Formula; Space group; System; Method; Magnetic-ion character at the poorer band edge in DMFT, set to 0 if gapless or if a wide band determines the gap [%]
AgCu₂O₄; I4₁/a; double counting: following, bands: r2scan, kelvin: 600; r2SCAN+DMFT at 600 K with no U on the anions; 0.00
Cr₃TaS₈; P-6m2; double counting: fixed, bands: pbesol, kelvin: 600; PBEsol+DMFT at 600 K with a fixed double counting; 0.00
Co₂Ni₄Ge₃; Pnma; double counting: fixed, bands: pbesol, kelvin: 600; PBEsol+DMFT at 600 K with a fixed double counting; 0.00
Mn₂SiC; P6₃/mmc; double counting: fixed, bands: pbesol, kelvin: 600; PBEsol+DMFT at 600 K with a fixed double counting; 0.00